Calculated properties

Compound	Symmetry	Functional	Result
Al5As3S3	Pmm2	r²SCAN+rVV10	vertical energy spacing from the valence band edge to the next band below 0.34 eV; closest approach in energy of the top valence band to the next lower band around the VBM 0.24 eV; abs(E_v↑ − E_v↓) 0.00 eV
scheelite-type hafnium germanate	-	a calculation of effective masses (r²SCAN on HSE06's structure, without spin-orbit coupling)	vertical energy spacing from the valence band edge to the next band below 0.00 eV